Simulation summary

C22H18CuN2O18Yb2 (space group #2) was studied in HSE06 hybrid DFT, where its calculated monolayer bandgap Eg equals 4.01 eV.
Nb2SiTe4 (space group #2) was studied in r²SCAN+rVV10, where its calculated monolayer bandgap Eg equals 0.59 eV, its calculated smallest direct gap of the isolated layer equals 0.65 eV and its calculated energy gap of an isolated layer including spin–orbit effects equals 0.58 eV.
Within HSE06 hybrid DFT, C7H6AgNO2 (space group #33) is found to have a calculated monolayer bandgap Eg of 3.76 eV.
Cu3Mg(OH)6Cl2 (space group P-3m1) was studied in HSE06 hybrid DFT, where its calculated monolayer bandgap Eg equals 3.53 eV.
Within HSE06 hybrid DFT, BaPb2(CO3)2F2 (space group #166) is found to have a calculated monolayer bandgap Eg of 5.13 eV.
Within HSE06 hybrid DFT, Ti2I3Br (space group Pmn21) is found to have a calculated monolayer bandgap Eg of 2.53 eV.
Within HSE06 hybrid DFT, NaAg2IrBr8 (space group #2) is found to have a calculated monolayer bandgap Eg of 0.98 eV.
InBr3 (space group #12) was studied in HSE06 hybrid DFT, where its calculated monolayer bandgap Eg equals 4.22 eV.
HgAs2 (space group C2/m) was studied in HSE06 hybrid DFT, where its calculated monolayer bandgap Eg equals 0.53 eV.
Within HSE06 hybrid DFT, UH4C8O6 (space group #2) is found to have a calculated monolayer bandgap Eg of 3.76 eV.
TaHSe2 (space group #160) was studied in HSE06 hybrid DFT, where its calculated monolayer bandgap Eg equals 3.25 eV.
C4H6FO6Tb (space group #12) was studied in HSE06 hybrid DFT (remark: 4f levels left out), where its calculated monolayer bandgap Eg equals 6.59 eV.
CrI3 (space group #12) was studied in r²SCAN+U+rVV10, where its calculated monolayer bandgap Eg equals 1.38 eV and its calculated energy gap of an isolated layer including spin–orbit effects equals 1.00 eV.
In2HfF6 (space group #164) was studied in r²SCAN+rVV10, where its calculated monolayer bandgap Eg equals 4.36 eV and its calculated energy gap of an isolated layer including spin–orbit effects equals 4.34 eV.
Within HSE06 hybrid DFT, VO(PO4) (space group #129) is found to have a calculated monolayer bandgap Eg of 3.30 eV.
Within HSE06 hybrid DFT, EuRe2O8 (space group #164) is found to have a calculated monolayer bandgap Eg of 1.29 eV.
HfTaSe4 (space group #10) was studied in r²SCAN+rVV10, where its calculated monolayer bandgap Eg equals 0.00 eV.
Within r²SCAN+rVV10, TaS3 (space group P21/m) is found to have a calculated monolayer bandgap Eg of 0.39 eV, a calculated smallest direct gap of the isolated layer of 0.50 eV and a calculated energy gap of an isolated layer including spin–orbit effects of 0.40 eV.
LuBr3 (space group #148) was studied in HSE06 hybrid DFT, where its calculated monolayer bandgap Eg equals 5.49 eV.
Within HSE06 hybrid DFT, ZnV2O2F8 (space group #2) is found to have a calculated monolayer bandgap Eg of 5.40 eV.
Co(C4H6N8)(N3)2 (space group #2) was studied in HSE06 hybrid DFT, where its calculated monolayer bandgap Eg equals 3.01 eV.
C12H14CaN8 (space group #14) was studied in HSE06 hybrid DFT, where its calculated monolayer bandgap Eg equals 4.73 eV.
Cu2WTe4 (space group I-42m) was studied in HSE06 hybrid DFT, where its calculated monolayer bandgap Eg equals 1.19 eV.
Within HSE06 hybrid DFT, KHgCoCl6 (space group #5) is found to have a calculated monolayer bandgap Eg of 2.53 eV.